Calculated properties

[r²SCAN shifted to the HSE06 gap] Al2CO (aluminum monoxycarbide) (Pna21): refractive index at long wavelengths = 2.17, electronic permittivity = 4.71, refractive index at 589 nm = 2.24, birefringence at long wavelengths = 0.047, birefringence at 589 nm = 0.054, Abbe number = 25 [expt.: Al2CO (hexagonal, P63mc): refractive index 2.16 (at 589 nm, along c)]
[r²SCAN shifted to the HSE06 gap] MgGeB2O6 (C2/c): onset of direct absorption at 1 per μm = 6.60 eV, theoretical onset above band gap = 0.88 eV, onset of direct absorption at 10 per μm = 7.47 eV, direct absorption at 589 nm = 0.00 per μm, efficiency of an ideal solar cell 0.5 μm thick by direct absorption = 0.0 %
[r2SCAN meta-GGA] PtSnP (P21/c): electrons per atom (filled shells, P 3p) = 3.6, band centre from the Fermi level (filled shells, P 3p) = -4.12 eV
[r2SCAN meta-GGA] CuPtSe3 (C2/m): colour CIELAB (L*) = 75, colour CIELAB (a*) = 1, colour CIELAB (b*) = -3, colour CIELAB (C*) = 4
[r2SCAN meta-GGA] Cu8ZnAl4 (Pmm2): reflectance (450 nm) = 64 %, reflectance (550 nm) = 66 %, reflectance (633 nm) = 70 %, reflectance (650 nm) = 69 %
[r2SCAN meta-GGA] Sr4Zn2Ga (R-3m): mean Bader basin volume (Sr) = 25.4 Å³, mean Bader basin volume (Zn) = 47.4 Å³, mean Bader basin volume (Ga) = 39.7 Å³
[r2SCAN meta-GGA] SrPd5As2 (Immm): volume = 18.1 Å³ per atom
[r2SCAN meta-GGA] MnCo5 (Cmmm): shear modulus = 109 GPa, Young's modulus = 273 GPa, Poisson ratio = 0.26, density = 8.53 g/cm³, hydrostatic bulk modulus = 188 GPa, universal anisotropy index = 0.89
[r2SCAN meta-GGA] WNi12Zn3 (P4/mmm): mean Bader charge (W) = 0.87 e, mean Bader charge (Ni) = -0.15 e, mean Bader charge (Zn) = 0.31 e
[r2SCAN meta-GGA] Ca2Au9Ga3 (C222): permittivity at 633 nm (ε1) = -15, permittivity at 633 nm (ε2) = 16
[r2SCAN meta-GGA] KGaAsH (P3m1): electron mass (in the ab plane) = 0.083 m_e, electron mass (along c) = 0.48 m_e
[r²SCAN+rVV10] Rb3Na2Cl3F2 (I4/mmm): electron mass (in the ab plane) = 0.51 m_e, electron mass (along c) = 0.42 m_e
[r2SCAN meta-GGA] Rh2SiSb (Pmc21): resistivity times mean free path along worst axis = 54.1 ×10⁻¹⁶ Ω m²
[r2SCAN meta-GGA] Zr3NiIr2Zn3 (P-62m): resistivity times mean free path along worst axis = 19.4 ×10⁻¹⁶ Ω m²
[r²SCAN shifted to the HSE06 gap] Pr2ThS5 (Pnma): refractive index at 589 nm (along a) = 2.84, refractive index at 589 nm (along b) = 2.86, refractive index at 589 nm (along c) = 2.81
[r²SCAN+U] Mn3Pa2O8 (C2/m): electrons per atom (filled shells, Mn 3d) = 5.2, band centre from the valence band top (filled shells, Mn 3d) = -2.61 eV, electrons per atom (filled shells, Pa 6d) = 1.6, band centre from the valence band top (filled shells, Pa 6d) = -4.69 eV, electrons per atom (filled shells, Pa 5f) = 1.4, band centre from the valence band top (filled shells, Pa 5f) = -3.19 eV
[r2SCAN meta-GGA] Hf2Fe5B4 (Fmmm): energy of formation = -0.33 eV per atom
[r2SCAN meta-GGA] TlNO2 (thallium(I) nitrite) (P3121): nearest neighbours (N–O) = 1.25 Å, nearest neighbours (Tl–O) = 2.86 Å
[r²SCAN shifted to the HSE06 gap] TlPuV2O8 (C2/m): theoretical onset above band gap = 0.20 eV, onset of direct absorption at 10 per μm = 3.85 eV, direct absorption at 589 nm = 0.00 per μm, efficiency of an ideal solar cell 0.5 μm thick by direct absorption = 6.9 %
[r2SCAN meta-GGA] La3Pt7Ga4 (C2/m): states at Fermi level with spin-orbit coupling = 0.38 per eV per atom
[r2SCAN meta-GGA] Eu2MgNbO6 (P21/c): volume = 12.3 Å³ per atom
[r2SCAN meta-GGA] Mg2Pt5CuB2 (P4/mbm): quadrupole coupling size (Cu) = 2.26 MHz, highest NQR line (Cu) = 1.13 MHz, field gradient Vzz (B) = -0.58 ×10²¹ V/m², field gradient's asymmetry (B) = 0.71, quadrupole coupling size (B) = 0.571 MHz, highest NQR line (B) = 0.309 MHz
[r2SCAN meta-GGA] NiCu3Zn4 (P4/mmm): mean Bader charge (Ni) = -0.25 e, mean Bader charge (Cu) = -0.15 e, mean Bader charge (Zn) = 0.18 e
[r2SCAN meta-GGA] Rb3ReBr2F6 (C2/m): volume = 29.0 Å³ per atom
[r2SCAN meta-GGA] MgNb2Co2 (P4/mbm): quadrupole coupling size (Nb) = 46.9 MHz, highest NQR line (Nb) = 7.58 MHz, field gradient Vzz (Co) = 4.20 ×10²¹ V/m², field gradient's asymmetry (Co) = 0.37, quadrupole coupling size (Co) = 42.7 MHz, highest NQR line (Co) = 9.02 MHz
[r²SCAN+U+rVV10 shifted to the HSE06 gap] RbTi2Br6 (C2/m): theoretical onset above band gap = 0.01 eV, onset of direct absorption at 10 per μm = 0.88 eV, direct absorption at 589 nm = 0.16 per μm, efficiency of an ideal solar cell 0.5 μm thick by direct absorption = 12.7 %
[r2SCAN meta-GGA] HfVCu2Ge4 (P4mm): plasma frequency = 2.76 eV, rms Fermi velocity = 4.64 ×10⁵ m/s, resistivity times mean free path = 32.4 ×10⁻¹⁶ Ω m², lowest plasma frequency = 1.82 eV, highest plasma frequency = 3.12 eV, resistivity times mean free path along best axis = 26.1 ×10⁻¹⁶ Ω m²
[HSE06 hybrid DFT] BaCm(CO3)2F (R-3m): theoretical band gap = 6.19 eV
[r2SCAN meta-GGA] Sc2CrRu3 (P63/mmc): volume = 16.0 Å³ per atom
[r2SCAN meta-GGA] CuAu6Zn8 (R-3): reflectance (450 nm) = 60 %, reflectance (550 nm) = 68 %, reflectance (633 nm) = 66 %, reflectance (650 nm) = 67 %
[r²SCAN+U] CaV4O8 (C2/m): other spins edge below the valence band top = 2.43 eV, other spins edge above the conduction band bottom = 0.73 eV
[r2SCAN meta-GGA] KYAs2O7 (C2): energy above hull = 34 meV/atom, cohesive energy = 4.94 eV/atom, density = 3.84 g/cm³